Within RPBE on rescaled PBEsol geometries, the solute W on the (111) surface of copper (Cu) (Fm-3m, No. 225) (stepped (557) surface, no reconstruction, close-packed A steps, one topmost-layer Cu in the middle of the 12.4 Å wide terrace replaced by W every 7.6 Å along the step direction) is found to have a magnetic moment of W of 0.3 μB.